{"compound": "KLaTcO4", "space_group": "C2/m", "method": "DFT-r2SCAN", "E_f [eV per atom]": -2.5}
{"compound": "triclinic Na2S2O7", "space_group": "#1", "method": "DFT-PBEsol", "E_f [eV per atom]": -1.7, "expt.": "Na2S2O7 (P-1): formation enthalpy -1925.1 kJ/mol, or -1.8138 eV/atom (298 K)"}
{"compound": "tetragonal iron niobium vanadium oxide (FeNbVO6)", "space_group": "#102", "method": "r2SCAN+U", "E_f [eV per atom]": -2.4}
{"compound": "tetragonal scandium titanium arsenide (Sc3TiAs4)", "space_group": "#123", "method": "DFT-r2SCAN", "E_f [eV per atom]": -1.4}
{"compound": "rhombohedral cesium zinc aluminum phosphide (Cs2Zn3Al3P6)", "space_group": "#155", "system": "no spin", "method": "DFT-r2SCAN", "E_f [eV per atom]": -0.6}
{"compound": "orthorhombic barium strontium antimonide (BaSr2Sb4)", "space_group": "#65", "method": "DFT-r2SCAN", "E_f [eV per atom]": -1.0}
{"compound": "monoclinic yttrium zirconium fluoride (YZrF7)", "space_group": "#11", "method": "DFT-r2SCAN", "E_f [eV per atom]": -4.2}
{"compound": "tetragonal manganese nickel phosphide (MnNi2P2)", "space_group": "#115", "method": "r2SCAN+rVV10", "E_f [eV per atom]": -0.4}